Simulation summary

When perovskite-type SrTiO3 in which calcium replaces 4 of the strontium atoms in 8 formula units (single quasirandom cell, (111) film, biaxial strain ε_∥ = 0%, SG P1) is calculated with DFT (LDA) (remark: not checked against measurements), the avg. in-plane stress (tensile +, compressive −) is 0.2 GPa.